First-principles data

crystal; symmetry; system; functional; result
MgZnPb2Bi4; P4/mmm; 2 + 2 superlattice; MS-B86bl; density of states within about 0.4 eV of the Fermi energy 0.508 states/eV per atom
ordered Ba0.5Sr0.5Pb2; P21/m; superlattice, 2/2 stacking; hybrid DFT (HSE06); volume 36.5 Å^3/atom
Ba2La2Cu2Se3S3; Pm; 1 + 1 superlattice; hybrid DFT (HSE06); volume 27.9 Å^3/atom
Ta4W2TiAl; P4/mmm; superlattice, 1/1 stacking; DFT (PBEsol); volume 16.7 Å^3/atom